YRuGa (#187) | PBEsol | lowest optical phonon frequency at Γ (imaginary shown as negative): 113.8 cm^-1